{"formula": "tetragonal ordered Sc0.5In0.5N", "sg": "I4_1/amd", "xc": "SevenNet-0+D3(BJ) (machine-learned potential)", "compression modulus [GPa]": 183}
{"formula": "tetragonal ordered Na0.5Li0.5Br", "sg": "P4/mmm", "xc": "PET-MAD-S 1.6 (machine-learned potential)", "compression modulus [GPa]": 24}
{"formula": "rhombohedral ordered LuGa0.5Al0.5O3", "sg": "R3", "xc": "r2SCAN", "compression modulus [GPa]": 164}
{"formula": "rhombohedral GeHf2N4", "sg": "R3m", "xc": "SevenNet-0 (machine-learned potential)", "compression modulus [GPa]": 196}
{"formula": "rhombohedral ordered CdS0.5Se0.5", "sg": "R-3m", "xc": "SevenNet-0 (machine-learned potential)", "compression modulus [GPa]": 66}
{"formula": "cubic TiOsTe", "sg": "F-43m", "xc": "PBE", "compression modulus [GPa]": 160}
{"formula": "trigonal In2NP", "sg": "P3m1", "xc": "PBE", "compression modulus [GPa]": 76}
{"formula": "monoclinic CuCo2InO4", "sg": "C2/m", "xc": "PET-OMat-S (machine-learned potential)", "compression modulus [GPa]": 148}
{"formula": "cubic Laves phase Au2Bi", "xc": "PBE", "compression modulus [GPa]": 103}
{"formula": "tetragonal Li2NiH4", "sg": "I4/mmm", "xc": "PBE", "compression modulus [GPa]": 31}
{"formula": "orthorhombic GeZrO4", "sg": "Cmmm", "xc": "PBEsol", "compression modulus [GPa]": 218, "experimental value": "GeZrO4 (I41/a): bulk modulus = 238 GPa"}
{"formula": "orthorhombic CsLaAl2Ge2", "sg": "Pmm2", "xc": "SevenNet-0 (machine-learned potential)", "compression modulus [GPa]": 36}
{"formula": "WNi2Al", "sg": "Fm-3m", "xc": "LDA", "compression modulus [GPa]": 247}
{"formula": "rhombohedral BiInGa2O6", "sg": "R3", "xc": "SevenNet-l3i5 (machine-learned potential)", "compression modulus [GPa]": 148}
{"formula": "B2 MgAg", "xc": "MACE-MPA-0 (machine-learned potential)", "compression modulus [GPa]": 58, "experimental value": "bulk modulus = 64.8 GPa (beta', single crystal, 350 K, from single-crystal elastic constants)"}
{"formula": "cubic SrHfO3", "sg": "Pm-3m", "case": "keeping the SrTiO3 lattice", "xc": "PBEsol", "compression modulus [GPa]": 330}
{"formula": "rhombohedral ordered Sb2S1.5Te1.5", "sg": "R3m", "xc": "MACE-MPA-0+D3(BJ) (machine-learned potential)", "compression modulus [GPa]": 36}
{"formula": "Rh2P", "sg": "Fm-3m", "xc": "MACE-MPA-0 (machine-learned potential)", "compression modulus [GPa]": 234}
{"formula": "monoclinic SrTaNO2", "sg": "C2/m", "xc": "PET-MAD-S 1.6 (machine-learned potential)", "compression modulus [GPa]": 164}
{"formula": "trigonal TiSiC2", "sg": "P3m1", "xc": "PBEsol", "compression modulus [GPa]": 179}
{"formula": "InAs", "sg": "Pa-3", "xc": "PBEsol", "compression modulus [GPa]": 55, "experimental value": "InAs (zincblende, F-43m): bulk modulus = 60 GPa"}
{"formula": "trigonal W3Co2Ni", "sg": "P-3m1", "xc": "EAM (force field)", "compression modulus [GPa]": 189}
{"formula": "trigonal ordered In0.125Ga0.875Se", "sg": "P3m1", "xc": "MACE-MPA-0+D3(BJ) (machine-learned potential)", "compression modulus [GPa]": 33}
{"formula": "tetragonal ordered InP0.75As0.25", "sg": "I-42m", "xc": "LDA", "compression modulus [GPa]": 68}
{"formula": "orthorhombic InGa2P3", "sg": "Imm2", "case": "at p = 1 GPa", "xc": "GFN1-xTB (tight binding)", "compression modulus [GPa]": 77}
{"formula": "rhombohedral Zr3N", "sg": "R-3c", "xc": "MACE-MPA-0 (machine-learned potential)", "compression modulus [GPa]": 135}
{"formula": "CuAu-ordered Ga2PAs", "sg": "P-4m2", "case": "on the lattice of Al2PAs", "xc": "SevenNet-0 (machine-learned potential)", "compression modulus [GPa]": 68}
{"formula": "rhombohedral InGaSe3", "sg": "R32", "case": "keeping the InGaS3 lattice", "xc": "MACE-MPA-0 (machine-learned potential)", "compression modulus [GPa]": 133}
{"formula": "rhombohedral YSc3GaN5", "sg": "R3m", "xc": "PET-MAD-S 1.6 (machine-learned potential)", "compression modulus [GPa]": 191}
{"formula": "rhombohedral AgCrS2", "sg": "R3m", "xc": "PBE", "compression modulus [GPa]": 78}
{"formula": "cubic Ca3PbO", "sg": "Pm-3m", "case": "keeping the Ba3PbO lattice", "xc": "MACE-MPA-0 (machine-learned potential)", "compression modulus [GPa]": 4}
{"formula": "rhombohedral TiCrCo2Sb2", "sg": "R3m", "xc": "SevenNet-0 (machine-learned potential)", "compression modulus [GPa]": 110}